{"formula": "rhombohedral LiMgMn3O8Zn", "sg": "R3m", "xc": "DFT (PBEsol)", "remark": "doubtful: the cell and its end members may not have kept one structure", "energy of mixing from LiMg2Mn3O8 and LiZn2Mn3O8 in the R3m structure [meV/atom]": -20.66}